Computed values

Within RPBE//r2SCAN+rVV10, the reaction O-H* + AlMe3 → O-AlMe2* + CH4 (first ligand exchange) on m-HfO2(-111) carrying 2.3 terminal OH/nm², 2.3 bridging OH/nm² and 2.3 H2O/nm² (A = 1.31 nm² per surface cell) (remark: r2SCAN+rVV10 missed its lab check on barriers) is found to have a transition state energy with respect to the isolated reactants of 0.00 eV and a barrier for the back reaction of the adsorbed products of 2.16 eV. Within PBE0-D3(BJ) on r2SCAN+rVV10 geometries, the reaction Nb-O + CH3OH → Nb-OCH3 + H-O of one molecule with one Nb-O bond in amorphous-phase Nb2O5 (lowest among the bonds of this kind examined) (remark: barely checked against measurements; a learned potential made the glass; probably about 0.2 eV too low, to judge by coupled cluster on molecules; the search is unsure in glasses with a metal; the attacked bond doesn't fully break) is found to have a TS energy (relative to the isolated molecule and bare glass) of -0.38 eV. Within rev-vdW-DF2 on r2SCAN+rVV10 geometries, the reaction Si-O + H2 → Si-H + H-O of one molecule with one Si-O bond in amorphous-phase La2Si2O7 (one typical bond, r(Si–O) = 1.61 Å, CN(attacked Si) = 4 O, CN(leaving O) = 1 Si + 2 La, θ at O = 95°, 139° relative to the bond) (remark: barely checked against measurements; a learned potential made the glass; other bonds change too; probably about 0.2 eV too low, to judge by coupled cluster on molecules; the search is unsure in glasses with a metal; the attacked bond doesn't fully break) is found to have a TS energy (relative to the isolated molecule and bare glass) of 2.56 eV. Within r2SCAN+rVV10, the reaction Si-Si + CH3OH → Si-OCH3 + H-Si of one molecule with one Si-Si bond in non-crystalline SiC hydrogenated to 42 at.% H (cell formula Si40C44H60) (cleaving one typical 2.38 Å bond, attacked Si center with 3 C and 1 Si ligands, leaving Si with 3 C and 1 Si, angles to the bond at the leaving atom 97°, 109° and 115°) (remark: barely checked against measurements; the glass is a bond-switching model; other bonds change too; probably about 0.2 eV too low, to judge by coupled cluster on molecules) is found to have a TS energy (relative to the isolated molecule and bare glass) of 2.53 eV and an E_a (from the molecule's lowest state next to the bond) of 3.19 eV. The reaction Zn-O + H2S → Zn-SH + H-O of one molecule with one Zn-O bond in amorphous-phase InGaZnO4 (at one 1.97 Å bond picked for a low transition state and for a low product, with the attacked Zn bonded to 4 O, and the leaving O to 2 Zn and 2 In at angles of 84°, 113° and 166° to the bond) was studied in PBE0-D3(BJ) on r2SCAN+rVV10 geometries (remark: barely checked against measurements; a learned potential made the glass; other bonds change too; probably about 0.2 eV too low, to judge by coupled cluster on molecules; the search is unsure in glasses with a metal; the attacked bond doesn't fully break), where its TS energy (relative to the isolated molecule and bare glass) equals 1.15 eV. Within r2SCAN+rVV10, the reaction Si-H + NH3 → Si-NH2 + H2 of one molecule with one Si-H bond in silicon (amorphous, hydrogenated, 10 at.% H, cell formula H12Si108) (for a typical Si–H bond of 1.5 Å, d(Si–H) = 1.50 Å and d(Si–Si) = 2.33, 2.35, 2.48 Å at the attacked Si, departing H coordinated to 1 Si) (remark: barely checked against measurements; a learned potential made the glass; some cells of the glass have a lower form; probably about 0.2 eV too low, to judge by coupled cluster on molecules; the highest of 2 saddles) is found to have a TS energy (relative to the isolated molecule and bare glass) of 1.13 eV. Within r2SCAN+rVV10, the reaction Se-Se + H2 → Se-H + H-Se of one molecule with one Se-Se bond in amorphous-phase GeSe2 (on average for 2 bonds taken as representative) (remark: barely checked against measurements; a learned potential made the glass; probably about 0.2 eV too low, to judge by coupled cluster on molecules) is found to have a TS energy (relative to the isolated molecule and bare glass) of 1.77 eV and an E_a (from the molecule's lowest state next to the bond) of 1.77 eV. The reaction As-Se + NH3 → As-NH2 + H-Se of one molecule with one As-Se bond in amorphous-phase As2Se3 (single site chosen for a low-energy TS and product: bond length 2.43 Å, As under attack bound to 3 Se, departing Se bound to 2 As with a bond angle of 91°) was studied in r2SCAN+rVV10 (remark: barely checked against measurements; a learned potential made the glass; probably about 0.2 eV too low, to judge by coupled cluster on molecules), where its TS energy (relative to the isolated molecule and bare glass) equals 0.76 eV and its E_a (from the molecule's lowest state next to the bond) equals 1.02 eV. Within rev-vdW-DF2 on r2SCAN+rVV10 geometries, the reaction Zr-O + NH3 → Zr-NH2 + H-O of one molecule with one Zr-O bond in amorphous-phase ZrSiO4 (one typical bond, r = 1.99 Å, θ(Zr–O–Zr) = 107°/119° to it, nearest neighbors of attacked Zr: 6 O, of leaving O: 3 Zr) (remark: barely checked against measurements; a learned potential made the glass; other bonds change too; probably about 0.2 eV too low, to judge by coupled cluster on molecules; the search is unsure in glasses with a metal; the attacked bond doesn't fully break) is found to have a TS energy (relative to the isolated molecule and bare glass) of 2.06 eV and an E_a (from the molecule's lowest state next to the bond) of 1.71 eV. Within r2SCAN+rVV10, the reaction S-S + CH3OH → S-OCH3 + H-S of one molecule with one S-S bond in amorphous-phase GeS2 (representative 2.05 Å S–S bond, attacked S with 1 S + 1 Ge neighbours, leaving S with 1 S + 1 Ge at 101° to the bond) (remark: barely checked against measurements; a learned potential made the glass; probably about 0.2 eV too low, to judge by coupled cluster on molecules; the highest of 2 saddles) is found to have a TS energy (relative to the isolated molecule and bare glass) of 2.42 eV and an E_a (from the molecule's lowest state next to the bond) of 2.71 eV. The reaction Si-O + HF → Si-F + H-O of one molecule with one Si-O bond in amorphous-phase CaMgSi2O6 (one typical bond, r(Si–O) = 1.67 Å, CN(attacked Si) = 4 O, CN(leaving O) = 2 Si + 1 Ca, θ at O = 88°, 111° relative to the bond) was studied in r2SCAN+rVV10 (remark: barely checked against measurements; a learned potential made the glass; other bonds change too; probably about 0.2 eV too low, to judge by coupled cluster on molecules; the search is unsure in glasses with a metal), where its TS energy (relative to the isolated molecule and bare glass) equals 0.45 eV. Within PBE0-D3(BJ) on r2SCAN+rVV10 geometries, the reaction Si-H + HBr → Si-Br + H2 of one molecule with one Si-H bond in silicon-rich hydrogenated amorphous silicon nitride (SiN:H) with 13% H (modelled as Si52N56H16) (at one 1.49 Å bond picked as typical, with the attacked Si bonded to 2 H and 2 N, and the leaving H to 1 Si) (remark: barely checked against measurements; the glass is a bond-switching model; probably about 0.2 eV too low, to judge by coupled cluster on molecules) is found to have a TS energy (relative to the isolated molecule and bare glass) of 1.12 eV and an E_a (from the molecule's lowest state next to the bond) of 0.31 eV. Within r2SCAN on r2SCAN+rVV10 geometries, the reaction Si-CH3 + HBr → Si-Br + CH4 of one molecule with one Si-CH3 bond in organosilicate glass (SiCOH) with CH3/Si = 1 (Si22C22O33H66 model) (one bond chosen for a low TS, 1.85 Å long, coordination 2 O + 2 C at the attacked Si and 3 H + 1 Si at the leaving C, angles to the bond at that C 111°, 111°, 113°) (remark: barely checked against measurements; the glass is a bond-switching model; probably about 0.2 eV too low, to judge by coupled cluster on molecules) is found to have a TS energy (relative to the isolated molecule and bare glass) of 1.28 eV and an E_a (from the molecule's lowest state next to the bond) of 1.32 eV. Within r2SCAN on r2SCAN+rVV10 geometries, the reaction Si-O + CH3OH → Si-OCH3 + H-O of one molecule with one Si-O bond in amorphous SiOCN with 11% H (modelled as Si40O40N18C10H14) (at one 1.62 Å bond picked as typical, with the attacked Si bonded to 2 O and 2 N, and the leaving O to 2 Si at an angle of 130° to the bond) (remark: barely checked against measurements; the glass is a bond-switching model; probably about 0.2 eV too low, to judge by coupled cluster on molecules) is found to have a TS energy (relative to the isolated molecule and bare glass) of 2.85 eV and an E_a (from the molecule's lowest state next to the bond) of 2.69 eV. The reaction C=C + NH3 → C(NH2)-CH of one molecule with one C=C bond in hydrogenated amorphous carbon with 36 atomic percent hydrogen (simulated as C96H54) (at one 1.35 Å bond picked for a low transition state and for a low product, with the attacked C bonded to 1 H and 2 C, and the double bond's other C to 1 H and 2 C at angles of 118° and 126° to the bond) was studied in r2SCAN+rVV10 (remark: barely checked against measurements; the glass is a bond-switching model; probably about 0.2 eV too low, to judge by coupled cluster on molecules), where its TS energy (relative to the isolated molecule and bare glass) equals 1.61 eV and its E_a (from the molecule's lowest state next to the bond) equals 2.09 eV. The reaction Si-Si + HBr → Si-Br + H-Si of one molecule with one Si-Si bond in amorphous SiOₓ with x = 1.75 (modelled as Si40O70) (at one 2.32 Å bond picked for a low transition state, with the attacked Si bonded to 3 O and 1 Si, and the leaving Si to 3 O and 1 Si at angles of 104°, 114° and 115° to the bond) was studied in rev-vdW-DF2 on r2SCAN+rVV10 geometries (remark: barely checked against measurements; the glass is a bond-switching model; other bonds change too; probably about 0.2 eV too low, to judge by coupled cluster on molecules), where its TS energy (relative to the isolated molecule and bare glass) equals 0.84 eV and its E_a (from the molecule's lowest state next to the bond) equals 1.18 eV. Within rev-vdW-DF2//r2SCAN+rVV10, the reaction O-AlMe2* + O3 → O-AlMe(OOOMe)* (oxidant's insertion; following O-H* + AlMe3 → O-AlMe2* + CH4; the grafted Al is bonded to one O and one OH of the surface) on hydroxylated α-cristobalite SiO2(101) with 4.9 single silanols per nm² (A = 1.63 nm² per surface cell) (remark: not checked against measurements; a barrierless path may exist; a lower path may exist; one determinant describes ozone poorly) is found to have a transition state energy with respect to the isolated reactants of -0.59 eV and a barrier for the reverse reaction of 2.41 eV. Within r2SCAN on r2SCAN+rVV10 geometries, the reaction Si-CH3 + HBr → Si-Br + CH4 of one molecule with one Si-CH3 bond in OSG (SiCOH) with one methyl group per three Si atoms (modeled as Si30C10O55H30) (representative scissile bond of 1.83 Å, attacked Si center bearing 3 O and 1 C, departing C bearing 3 H and 1 Si, angled 109°, 111° and 112° from that bond) (remark: barely checked against measurements; the glass is a bond-switching model; probably about 0.2 eV too low, to judge by coupled cluster on molecules) is found to have a TS energy (relative to the isolated molecule and bare glass) of 1.98 eV and an E_a (from the molecule's lowest state next to the bond) of 1.96 eV. The reaction Ta-N + H2 → Ta-H + H-N of one molecule with one Ta-N bond in amorphous-phase Ta3N5 (single 2.2 Å bond chosen for low E_TS, 6 N around the attacked Ta and 4 Ta around the leaving N, whose other bonds make 96°, 98° and 160° with this one) was studied in rev-vdW-DF2 on r2SCAN+rVV10 geometries (remark: barely checked against measurements; a learned potential made the glass; probably about 0.2 eV too low, to judge by coupled cluster on molecules; the search is unsure in glasses with a metal; the attacked bond doesn't fully break), where its TS energy (relative to the isolated molecule and bare glass) equals 0.91 eV and its E_a (from the molecule's lowest state next to the bond) equals 0.34 eV. Within PBE0-D3(BJ) on r2SCAN+rVV10 geometries, the reaction Si-O + H2 → Si-H + H-O of one molecule with one Si-O bond in amorphous-phase Zn2SiO4 (attack on Si with 4 O ligands, at one bond of length 1.6 Å selected for a low TS, leaving O attached to 1 Si and 1 Zn at 109° relative to the bond) (remark: barely checked against measurements; a learned potential made the glass; probably about 0.2 eV too low, to judge by coupled cluster on molecules; the search is unsure in glasses with a metal; reducing the cations instead may be far more favourable; the highest of 2 saddles; a higher saddle may lie on the way) is found to have a TS energy (relative to the isolated molecule and bare glass) of 1.14 eV. The reaction Si-N + H2 → Si-H + H-N of one molecule with one Si-N bond in amorphous SiCN:H dielectric whose H atomic fraction is 21% (represented by Si46N32C26H28) (lowest among the bonds of this kind examined) was studied in r2SCAN on r2SCAN+rVV10 geometries (remark: barely checked against measurements; the glass is a bond-switching model; this glass's gap and easiest reactions may be those of defects; probably about 0.2 eV too low, to judge by coupled cluster on molecules), where its TS energy (relative to the isolated molecule and bare glass) equals 1.24 eV. Within HSE06-D3(BJ)//r2SCAN+rVV10 with a ωB97M-V cluster correction, the etch step (*N)2(*NH)Si(SH) + HF(g) + H2O(g) → (*N)2SiF(SH) + *NH2 + H2O(g) (HF breaking the Si-N back bond (to *NH), with H2O as the proton's relay) on β-Si3N4(0001) with 6.0 NH2 and 6.0 NH per nm² (1.50 nm² cell) (remark: r2SCAN+rVV10 missed its lab check on barriers; a higher saddle may lie on the way; the path runs on past a lower adduct) is found to have a barrier height relative to the separated reactants of 0.93 eV and a reverse barrier from an intermediate of 1.25 eV. The reaction Al-N + NH3 → Al-NH2 + H-N of one molecule with one Al-N bond in amorphous-phase Al3O3N (on average for 2 bonds taken as representative) was studied in rev-vdW-DF2 on r2SCAN+rVV10 geometries (remark: barely checked against measurements; a learned potential made the glass; probably about 0.2 eV too low, to judge by coupled cluster on molecules; the search is unsure in glasses with a metal; the molecule may have easier ways to react; at some sites the attacked bond doesn't fully break; at some sites it includes a lasting rearrangement of the glass), where its TS energy (relative to the isolated molecule and bare glass) equals 3.65 eV.